Calculated properties

Compound & Case & Method & Remark & Hirshfeld moment of Al [μB] & Net spin moment [μB] \\
\hline
one Al atom on a free-standing 1H-WS2 sheet with an isolated W vacancy & at the relaxed adatom position & r2SCAN+rVV10 & the spin state depends on the k-mesh & 0.09 & 3 \\